| Compound | Space group | Functional | Remark | Isotropic aggregate V_P [km s⁻¹] | Shear sound speed (polycrystalline) [km s⁻¹] | Elastic-constant Debye temperature T_D [K] | lab value |
|---|---|---|---|---|---|---|---|
| zinc-blende ZnS | - | PBEsol | - | 5.439 | 2.859 | 355.1 | longitudinal speed of sound = 5.51 km/s (β), transverse speed of sound = 2.56 km/s (sphalerite, mean value for mineral), Debye temperature = 350 K (zinc blende, from elastic constants) |
| Al4Ga3InN2P6 | Cm | MACE-MPA-0 (machine-learned potential) | - | 6.048 | 3.113 | 387.9 | - |
| Nb2Mn3Si | P63/mmc | PBEsol | - | 6.867 | 3.614 | 511.9 | - |
| NiCdRb2F6 | Fm-3m | MACE-MPA-0 (machine-learned potential) | not the ground state | 4.534 | 2.568 | 335.7 | - |